At the HISS level, the vacancy-S pair (V_Al–S_N) in aluminum nitride (AlN) (M_tot = 3 μ_B at q = +1, M_tot = 2 μ_B at q = 0) (remark: the spin is unsure; such values missed their lab check) shows a vertical PL energy, conduction band electron captured by the defect at q = +1 of 3.66 eV, an optical ionization energy (vertical) for electron detrapping from charge 0 of 5.44 eV, a vertical emission energy for radiative hole capture at charge state 0 of 1.18 eV and an E_abs for hole photoemission to the valence band from q = +1 (vertical) of 2.96 eV.
At the DD-r2SCAN level, the Ga-Au pair (Ga_Si–Au_Si) in silicon (Si) (M_tot = 1 μ_B at q = +1, M_tot = 2 μ_B at q = 0) (remark: the spin is unsure; such values missed their lab check) shows a vertical PL energy, conduction band electron captured by the defect at q = +1 of 0.89 eV, an optical ionization energy (vertical) for electron detrapping from charge 0 of 1.03 eV, a vertical emission energy for radiative hole capture at charge state 0 of 0.12 eV and an E_abs for hole photoemission to the valence band from q = +1 (vertical) of 0.26 eV.